Calculated properties

wurtzite ZnO with Mg on 66.7% of the cation sites ((0001) film at -1% biaxial strain, one quasi-random Mg32Zn16O48 cell, uniform polarization reversal through the layered hexagonal structure) was studied in r²SCAN (remark: the same calculation in r2SCAN+rVV10 missed its lab check; real films switch at far lower fields), where its Ec,int from the path's maximum slope, forward direction equals 26.7 MV/cm and its homogeneous-switching coercive field from the path's steepest slope, backward equals 26.7 MV/cm. Within DD-RSH-CAM, As on Cd's site in zinc-blende CdS in F-43m is found to have a r_min(As–S), charge state q = +3 of 2.20 Å, an off-center displacement of As (charge state +3) of 0.02 Å, a r_min(As–S), charge state q = +1 of 2.37 Å and an off-center displacement of As (charge state +1) of 0.11 Å. A substitutional N atom complexed with a substitutional Au atom in silicon (charge -1, spin 1/2, about Cs symmetry, nucleus: Si with 4 Si at 2.35 to 2.37 Å, 3.78 Å from the atom with the most spin, mean of 2 alike) was studied in DD-PBE0 on HSE06 geometries (remark: the isotropic part lacks core polarization), where its isotropic HFCC of ²⁹Si equals -24.1 MHz and its ²⁹Si anisotropic HFCC A_aniso (A∥ = A_iso + 2A_aniso) equals -3.72 MHz. Within PBEsol, Ti ad-cluster of 4 atoms on Cu(111) (no reaction with the surface) (remark: the same calculation in r2SCAN+rVV10 missed its lab check) is found to have an energy of the heaped or upright form less the flat-lying form of 0.86 eV. Within rev-vdW-DF2, gaseous AlCCl2H3O, the monomer of Al3(OMe)3Cl6 (from the crystal with space group P21/c, 4 formula units per primitive cell) is found to have a dipole moment μ of 1.75 D and a harmonic wavenumber of the lowest-frequency vibrational mode of 69 cm⁻¹. Within LDA on r2SCAN+rVV10 geometries, a free-standing (110) film of 3 cation layers cut from zinc blende (F-43m) ZnO (Miller indices referred to a 4.5 × 4.5 × 4.5 Å cell, clean surface) (remark: not checked against measurements) is found to have a γ_surf (mean of both faces) of 1.25 J/m^2, a formation energy E_f with respect to bulk wurtzite (P63mc) of 771.6 meV per cation, an energy of the crystal that it was cut from relative to the bulk wurtzite (P63mc) phase of 13.2 meV per cation and an absolute electrostatic potential energy difference between the vacuum regions on either side of the slab of 0.00 eV. CH2CN(ads) → CHCN(ads) + H(ads) on the Mo(110) surface was studied in r2SCAN+rVV10//rev-vdW-DF2 (remark: not checked against measurements), where its reaction energy relative to isolated adsorbed species, without coadsorbate interactions equals -0.36 eV. wurtzite AlN with Mg on 16.7% of the cation sites and Si on 16.7% of the cation sites (stress-free, one quasi-random Al32Mg8Si8N48 cell) was studied in HSE06, where its c-axis longitudinal acoustic velocity with piezoelectric stiffening equals 10.72 km/s. the oxidative addition reaction RhCl(PF3) + SiH2Cl2 → Rh(SiH2Cl)Cl2(PF3) in the gas phase was studied in ωB97X-D3(BJ), where its interatomic distance of the former Si–Cl bond in the product equals 3.31 Å, its residual Si···Cl Mayer bond order in the product after cleavage of that bond equals 0.00, its new Rh–Si bond length in the product equals 2.25 Å, its Mayer's bond order for the new rhodium-silicon bond in the reaction product equals 1.01, its new Rh–Cl bond length in the product equals 2.28 Å and its Mayer's bond order for the new rhodium-chlorine bond in the reaction product equals 0.96. Within r2SCAN+rVV10, the etch step *WO2 + *F → WO2F(g) (the W is an adatom, and takes F from the terrace) on W(110) with 0.9 F per nm² on its terrace (1.13 nm² cell) is found to have a r(W-F) at the TS, bond formed of 2.93 Å, a W-F distance at the transition state, a bond that the reaction breaks, shorter of two of 2.85 Å, a W-F distance at the transition state, a bond that the reaction breaks, longer of two of 3.47 Å and a lower bound on the imaginary frequency of the first-order saddle point of 158 cm⁻¹. Within B3LYP-D4/C-PCM, the intermediate in the aqueous cleavage of the Ga-P bond of Ga(OH)2(H2O)-PH2 (a cluster model of GaP) by water (no further explicit waters, etchant at 1 mol/L, hydrolysis; at this point: with the bond whole and no new group other than water on the metal) is found to have a distance between the central Ga and the leaving P of 2.455 Å. Within r²SCAN, silicon carbide in No. 186 (4H structure, compressive strain applied along [0001], other strain components free to relax) (remark: not checked against measurements; approximate; only a few wavevectors were tested) is found to have a true stress at the onset of the first instability (elastic) of 98.3 GPa and a compressive strain (L0 − L)/L0 at the first loss of stability of 22.4 %. Zr on Sn's site in rutile SnO2 in P42/mnm (charge 0) was studied in r²SCAN (remark: such values missed their lab check), where its O 1s ΔBE (initial state, defective minus perfect crystal, 6-atom average at 2.1 Å from the defect center) equals -0.18 eV, its O 1s ΔBE (initial state, defective minus perfect crystal, 4-atom average at 3.6 Å from the defect center) equals 0.01 eV and its O 1s ΔBE (initial state, defective minus perfect crystal, 2-atom average at 4.7 Å from the defect center) equals -0.03 eV. A Zn atom (bonded to 4 O; 3.59 Å from the defect) at an O vacancy holding one H (charge +1; as H on metal; the missing O was bonded to 4 Zn; nearest metals Zn at 2.1 Å, Zn at 2.3 Å, Zn at 2.4 Å, Zn at 2.6 Å and Zn at 3.3 Å) in amorphous In-Ga-Zn oxide (In:Ga:Zn = 1:1:4) was studied in HSE06 on r2SCAN geometries (remark: such values missed their lab check; a learned potential made the glass; includes a lasting rearrangement of the glass), where its ⁶⁷Zn C_Q equals -23.3 MHz. Within HSE06, Fe on the In site in bixbyite indium oxide in No. 206 (indium site having 6 oxygen neighbours, mean distance 2.19 Å, excess of spin-up over spin-down worth 4 μB at charge +1 and 5 μB at charge 0) (remark: such values missed their lab check) is found to have a full width at half maximum of the emission band at 0 K for electron capture at charge +1 of 0.56 eV. interstitial O at the Σ3 (112)[1-10] symmetric tilt grain boundary in L12 Al3Sc (lowest-energy interstitial site, one solute atom per 1.64 nm²) was studied in r²SCAN (remark: not checked against measurements), where its interstitial segregation energy with respect to bulk Al3Sc (negative if segregation is exothermic) equals -1.22 eV. Within DD-RSH-CAM, Ag on the W site in 2H-tungsten disulfide (remark: less sure for a partly filled d or f shell; a charge may not be stable) is found to have an ε(+1/0) − Ev of 0.03 eV and an Ec − ε(+1/0) of 1.59 eV. Within rev-vdW-DF2, the reaction Co(acac)3(g) + 2 SiH4(g) → CoSi2(s) + 2 CH3CCH(g) + 3 CH2CO(g) + 3 CO(g) + 15/2 H2(g) (acac: acetylacetonate) (remark: this method missed its lab check, putting depositions too far uphill) is found to have an electronic contribution to the reaction energy of 11.75 eV, a ΔG_rxn (200 °C, each gas at 1 bar) of 1.32 eV, a ΔG_rxn (300 °C, each gas at 1 bar) of -0.52 eV and a ΔG_rxn (400 °C, each gas at 1 bar) of -2.37 eV. isomerization of the cyclic adsorbate cyclo[CCCH(O)CHCH]* to ring-opened CCHCHCH(C)O* on Ir(211) was studied in RPBE//rev-vdW-DF2, where its transition-state energy relative to the adsorbed reactant equals 0.89 eV. 2H-MoTe2 (P63/mmc) with Re on 4.17% of the Mo sites (5.4×10²⁰ cm⁻³) (bulk layered crystal, periodic array of neutral dopants, at the undoped r2SCAN+rVV10 lattice, site symmetry mm2, no spin-orbit coupling) was studied in TASK on r2SCAN+rVV10 geometries (remark: not checked against measurements; another form is close in energy, and other methods may prefer it), where its dopant-induced shift of the lowest split conduction-band-edge level in the minority spin channel equals -0.019 eV, its weight of the conduction band minimum (CBM) state in its lowest split level, minority spin equals 79 %, its energy of the second-lowest minority-spin CBM-derived level relative to the undoped CBM equals 0.059 eV and its minority-spin spectral weight of the second-lowest level of the split conduction band edge equals 18 %. Within PBE0-D3(BJ)/SMD//B3LYP-D4, water-induced Ge–H bond scission in the GeH(GeH3)2–H cluster model of Ge in aqueous media (direct reaction in pure water with 2 more waters included explicitly, no intermediate adduct) (remark: this method missed its lab check; ωB97M-V's barriers for Ge and SiGe are far above those from measured etch rates) is found to have an effective activation Gibbs energy at 25 °C (maximum rise above the lowest preceding minimum, reactants included) of 209.8 kJ mol⁻¹ and a common logarithm of the transition-state theory (TST) rate per bond per second in pure water at 25 °C of -24.0. InMe3 adsorbed on amorphous Al2O3 with 7.2 OH per nm² (coverage 0.90 × 10¹⁴ cm⁻², molecular state) was studied in r2SCAN+rVV10 (remark: one small patch, and a learned potential made the glass; the surface is metastable, as it has a lower form; at best metastable, as a reacted form is lower in r2SCAN+rVV10; a bond of the surface opens), where its E_def(surface) equals 0.21 eV, its molecular deformation energy on adsorption equals 0.11 eV, its adsorbate-surface interaction energy relative to the deformed fragments equals -1.65 eV and its E_ads,nl (nonlocal dispersion part of the adsorption energy) equals -0.38 eV. Within DD-RSH-CAM, W on the B site in cubic boron arsenide in No. 216 (remark: spin-orbit coupling matters here, and is left out; less sure for a partly filled d or f shell) is found to have an ε(+1/0) − Ev of 0.57 eV, an Ec − ε(+1/0) of 1.22 eV, an ε(0/-1) − Ev of 1.02 eV and an Ec − ε(0/-1) of 0.77 eV. one Cl atom replacing one O atom in amorphous In-Zn oxide (In:Zn atomic ratio 1:2) (O site, d(O–Zn) = 1.95, 2.03 Å and d(O–In) = 2.12, 2.51 Å in the pristine structure) was studied in HISS (remark: a learned potential made the glass; not checked against measurements; one site in one model; includes a lasting rearrangement of the glass), where its Ec − ε(+1/-1) equals -0.64 eV.